crystal; symmetry; theory; remark; energy of mixing from CuSnSb and AgSnSb in the P3m1 structure [meV/atom]
Ag₂CuSb₃Sn₃; R3, rhombohedral; HSE06; doubtful: it includes the strain energy of another functional's geometry; 18.6